DFT results

- La3Ni2Au (P4/mmm): MACE-MPA-0 (machine-learned potential) elastic stiffness c44 2.91 GPa, Poisson's ratio νH in the Hill approximation 0.426, polycrystalline longitudinal sound velocity 2.823 km/s, vt (polycrystal) 1.012 km/s, Debye temperature (elastic) 118.6 K